Computed values

* second intermediate in the aqueous cleavage of the Sn-O bond of Sn(OH)3-OSi(OH)3 (a cluster model of a silicate of Sn) by H2O2 (keeping its O-O bond), 3 further explicit waters, etchant at 1 mol/L, a path on which the metal first binds the new group; at this point: with the bond whole and a new group other than water on the metal: B3LYP-D4/C-PCM Sn-O distance (bond to the leaving group) 2.328 Å
* diffusion of the Ru vacancy along the Σ7 (321)[-111] symmetric tilt grain boundary in CsCl-type RuAl: r²SCAN (remark: not checked against measurements) migration barrier (along [-111]) 2.17 eV, migration barrier (along [1-45]) 2.17 eV, migration barrier in the easiest direction minus the bulk's 0.06 eV, migration barrier in the easiest direction minus the bulk's, plus the segregation energy -0.94 eV
* α-SnO [P4/nmm, no. 129], Mo interstitial: HSE06 distance from the Mo atom to its nearest neighbour, O (charge +2) 1.96 Å, distance from the Mo atom to its nearest neighbour, O (charge +1) 2.06 Å, distance from the Mo atom to its nearest neighbour, O (charge 0) 2.05 Å
* second transition state in the aqueous cleavage of the Zn-O bond of Zn(OH)(H2O)2-OZn(OH)(H2O)2 (a cluster model of an oxide of In, Ga, Zn or Sn, such as IGZO or ITO) by acetic acid, 3 further explicit waters, etchant at 1 mol/L, a path on which the metal first binds the new group; at this point: Zn-O breaks: B3LYP-D4/C-PCM Zn-O distance (bond to the leaving group) 2.633 Å, magnitude of the imaginary frequency 113 cm-1
* N substituting for O at the 180° domain wall on (010) in ferroelectric orthorhombic (Pca2_1) Hf0.5Zr0.5O2, with the tetragonal pattern reversed and the polar layers in register, which is locally Pbca, cations ordered in planes that alternate along c, at +1% biaxial strain across the polar axis, charge -1, defect at (0.25, 0.25, 0.25) of the non-polar parent's cell, 4-fold O site, one defect per 53 Å² of wall, wall moving with oxygen crossing the cation plane: r2SCAN+rVV10 (remark: not checked against measurements; uncorrected for its images' field, which can attract the wall) barrier for the wall to step through the defect (easier direction) 0.791 eV, barrier for the wall to step through the defect (harder direction) 0.801 eV, highest overall climb for the wall to pass the defect (easier direction) 0.859 eV, highest overall climb for the wall to pass the defect (harder direction) 0.877 eV
* ruthenium adatom on tantalum (110): RPBE (remark: the same calculation in r2SCAN+rVV10 missed its lab check on metal adatoms) adsorption energy from the free atom (negative if bound) -6.422 eV
* TaP [I41md], free-standing 1.09 nm thick (112) film, 10 atomic layers, unlike faces with the top one Ta-terminated, 300 K, current along [11-1]: r²SCAN (remark: not checked against measurements; magnetic here, unlike the bulk, perhaps spuriously; functionals differ widely on its moments) ballistic conductance per width 3.19 G₀/nm, ballistic conductance per cross-sectional area 0.227 ×10¹⁵ S/m², ratio to the bulk's ballistic conductance per area 7.40, ratio to the bulk's conductivity (at the same constant relaxation time) 3.76, share of the ballistic conductance in the majority spin channel 44 %
* T-phase (P42/nmc) HfO2 (001) film with 6 layers of metal ions and vacuum on both sides, indexing cell 3.6 Å × 3.6 Å × 5.2 Å, H2O uptake of 2 per 25 Å² per side: PBEsol on r2SCAN+rVV10 geometries (remark: not checked against measurements; the film left that phase as it relaxed, and what it became depends on the search) excess energy per surface area (mean of both faces, relative to the crystal and free H2O at 0 K) -0.501 J/m², energy relative to the bulk monoclinic (P21/c) phase and free H2O at 0 K 2.4 meV per cation